Compound; Space group; Functional; Result
ZnZr6N3; P21/m; r2SCAN; "electrons per atom (filled shells, Zn 3d) 9.9; band centre from the Fermi level (filled shells, Zn 3d) -7.29 eV; electrons per atom (filled shells, Zr 4d) 2.8; band centre from the Fermi level (filled shells, Zr 4d) -2.37 eV; electrons per atom (filled shells, N 2p) 4.1; band centre from the Fermi level (filled shells, N 2p) -5.00 eV"
Ba2TeSe; R3m; r2SCAN+rVV10; "electrons per atom (filled shells, Ba 5p) 6.0; band centre from the valence band top (filled shells, Ba 5p) -12.50 eV; electrons per atom (filled shells, Te 5s) 1.9; band centre from the valence band top (filled shells, Te 5s) -9.19 eV; electrons per atom (filled shells, Te 5p) 5.4; band centre from the valence band top (filled shells, Te 5p) -0.90 eV"
monoclinic Ba10Sn5Te14S6; Pm, monoclinic; r2SCAN+rVV10; "electrons per atom (filled shells, Ba 5p) 6.0; band centre from the valence band top (filled shells, Ba 5p) -12.61 eV; electrons per atom (filled shells, Sn 5s) 1.3; band centre from the valence band top (filled shells, Sn 5s) -7.58 eV; electrons per atom (filled shells, Sn 5p) 2.2; electrons per atom (filled shells, Te 5s) 1.8"
hexagonal DyPtSn; P-62m, hexagonal; r2SCAN; "electrons per atom (filled shells, Dy 5d) 2.1; band centre from the Fermi level (filled shells, Dy 5d) -2.92 eV; electrons per atom (filled shells, Pt 5d) 9.0; band centre from the Fermi level (filled shells, Pt 5d) -3.79 eV; electrons per atom (filled shells, Sn 5s) 1.3; band centre from the Fermi level (filled shells, Sn 5s) -8.11 eV"
tetragonal Nb5GaSn2; I4/mcm, tetragonal; r2SCAN; "electrons per atom (filled shells, Sn 5s) 1.2; band centre from the Fermi level (filled shells, Sn 5s) -8.37 eV; electrons per atom (filled shells, Sn 5p) 2.8; band centre from the Fermi level (filled shells, Sn 5p) -3.27 eV"
monoclinic YCuGa; C2/m, monoclinic; r2SCAN; "electrons per atom (filled shells, Ga 4p) 2.6; band centre from the Fermi level (filled shells, Ga 4p) -2.32 eV"
tetragonal Ba5Ga2Sb; I4/mcm, tetragonal; r2SCAN; "electrons per atom (filled shells, Sb 5s) 1.8; band centre from the Fermi level (filled shells, Sb 5s) -8.85 eV; electrons per atom (filled shells, Sb 5p) 4.9; band centre from the Fermi level (filled shells, Sb 5p) -2.12 eV"
tetragonal Ti2NiPtCu2Al2; P-4m2, tetragonal; r2SCAN; "electrons per atom (filled shells, Ti 3d) 3.0; band centre from the Fermi level (filled shells, Ti 3d) -2.26 eV; electrons per atom (filled shells, Ni 3d) 8.8; band centre from the Fermi level (filled shells, Ni 3d) -2.27 eV; electrons per atom (filled shells, Pt 5d) 8.9; band centre from the Fermi level (filled shells, Pt 5d) -4.40 eV"
hexagonal La2Ru3Al; P63/mmc, hexagonal; r2SCAN; "electrons per atom (filled shells, La 5d) 2.4; band centre from the Fermi level (filled shells, La 5d) -2.25 eV; electrons per atom (filled shells, La 4f) 0.2; band centre from the Fermi level (filled shells, La 4f) -1.62 eV; electrons per atom (filled shells, Ru 4d) 7.3; band centre from the Fermi level (filled shells, Ru 4d) -2.10 eV"
tetragonal FeCu5Ga2; P4/mmm, tetragonal; r2SCAN; "electrons per atom (filled shells, Ga 4p) 2.9; band centre from the Fermi level (filled shells, Ga 4p) -3.94 eV"
monoclinic Cs3Rb2AgCl6; C2/m, monoclinic; r2SCAN+rVV10; "electrons per atom (filled shells, Cs 5p) 6.0; band centre from the valence band top (filled shells, Cs 5p) -7.25 eV; electrons per atom (filled shells, Rb 4p) 6.0; band centre from the valence band top (filled shells, Rb 4p) -9.38 eV; electrons per atom (filled shells, Ag 4d) 10; band centre from the valence band top (filled shells, Ag 4d) -1.23 eV"
triclinic GeTeCl; P-1, triclinic; r2SCAN+rVV10; "electrons per atom (filled shells, Ge 4s) 1.8; band centre from the valence band top (filled shells, Ge 4s) -7.47 eV; electrons per atom (filled shells, Ge 4p) 2.0; electrons per atom (filled shells, Te 5s) 1.8; band centre from the valence band top (filled shells, Te 5s) -11.48 eV; electrons per atom (filled shells, Te 5p) 3.9"
triclinic C6H8N6O4; P-1, triclinic; r2SCAN+rVV10; "electrons per atom (filled shells, C 2p) 2.3; band centre from the valence band top (filled shells, C 2p) -5.93 eV; electrons per atom (filled shells, H 1s) 0.6; band centre from the valence band top (filled shells, H 1s) -6.81 eV; electrons per atom (filled shells, O 2p) 4.5; band centre from the valence band top (filled shells, O 2p) -3.13 eV"
tetragonal Sr2CuO2Cl2 (strontium copper oxychloride); I4/mmm, tetragonal; r2SCAN+U; "electrons per atom (filled shells, Cu 3d) 9.3; band centre from the valence band top (filled shells, Cu 3d) -3.62 eV; electrons per atom (filled shells, O 2p) 5.3; band centre from the valence band top (filled shells, O 2p) -2.19 eV; electrons per atom (filled shells, Cl 3p) 5.7; band centre from the valence band top (filled shells, Cl 3p) -3.20 eV"
orthorhombic Ba5Ti2As6; Pbam, orthorhombic; r2SCAN+rVV10; "electrons per atom (filled shells, As 4p) 4.5; band centre from the valence band top (filled shells, As 4p) -1.55 eV"
MgTe; R-3m; r2SCAN+rVV10; "electrons per atom (filled shells, Te 5s) 1.9; band centre from the valence band top (filled shells, Te 5s) -10.31 eV; electrons per atom (filled shells, Te 5p) 5.2; band centre from the valence band top (filled shells, Te 5p) -1.82 eV"